Simulation summary

r²SCAN run on Na4Sc3RuO8 (R-3m, rhombohedral) finished: m_h* (ab plane) = 3.1 m0, c-axis hole effective mass = 15 m0
r2SCAN+rVV10 run on C16H13Br4N (P-1) finished: m_h* (14° from a) = 4.6 m0, effective mass of holes in a direction inclined at 19° to [01−1] = 9.0 m0, effective mass of holes in a direction inclined at 9° to [1−1−1] = 38 m0
r2SCAN+rVV10 run on TlIn2PaBr8 (P2/m, monoclinic) finished: hole effective mass at 4 degrees from the crystallographic c direction = 0.94 m0, hole effective mass along b = 1.8 m0, m_h at 4° to the (100) plane normal = 2.2 m0
r²SCAN run on Sr2CdZrS5 (Cmc21) finished: hole mass along the a-axis = 0.62 m0, c-axis hole effective mass = 1.2 m0, hole effective mass along b = 2.3 m0
r²SCAN run on Mg2MnN2 (C2/m) finished: hole effective mass along b = 0.58 m0, effective mass of holes in a direction inclined at 25° to [101] = 1.8 m0, effective mass of holes in a direction inclined at 2° to [10−1] = 3.0 m0
r2SCAN+rVV10 run on Pt2IrO6 (C2/m, monoclinic) finished: hole effective mass along b = 1.3 m0, effective mass of holes in a direction inclined at 19° to [101] = 3.0 m0, effective mass of holes in a direction inclined at 23° to [10−1] = 13 m0
r2SCAN+rVV10 run on NaTlPb2Cl8 (P2/m) finished: effective mass of holes in a direction inclined at 15° to [101] = 0.50 m0, effective mass of holes in a direction inclined at 17° to [10−1] = 2.0 m0, hole effective mass along b = 3.0 m0
r2SCAN+rVV10 run on SrCaMgBr6 (P-31c, trigonal) finished: m_h* (ab plane) = 14 m0, c-axis hole effective mass = 0.93 m0
r²SCAN run on Nd2W2O7(TeO3)2 (P-1, triclinic) finished: effective mass of holes in a direction inclined at 25° to [101] = 3.5 m0, effective mass of holes in a direction inclined at 13° to [11−1] = 5.2 m0, hole mass m_h at 21° off the b-axis = 6.3 m0
r²SCAN run on AmZrO3 (Pnma, orthorhombic) finished: c-axis hole effective mass = 7.7 m0, hole mass along the a-axis = 15 m0, hole effective mass along b = 19 m0
r²SCAN run on Cs3In2F9 (P-3m1) finished: m_h* (ab plane) = 9.4 m0, c-axis hole effective mass = 20 m0
r2SCAN+rVV10 run on KSrScCl6 (P-31c, trigonal) finished: m_h* (ab plane) = 17 m0, c-axis hole effective mass = 2.5 m0